Calculated properties

When Se2F (space group C2/m) is calculated with rev-vdW-DF2, the formation energy per atom is -0.60 eV/atom.
We ran DFT-r2SCAN on LuScNb2Si2 (space group Ima2) and found that its formation energy per atom is -0.69 eV/atom.
We ran DFT-PBEsol on TaCrW2C3 (space group R3m) and found that its formation energy per atom is -0.15 eV/atom.
When Hg2Cd6S7Se (space group P3m1, #156) is calculated with DFT (LDA) (remark: doubtful: it includes the strain energy of another functional's geometry), the formation energy per atom is -0.53 eV/atom.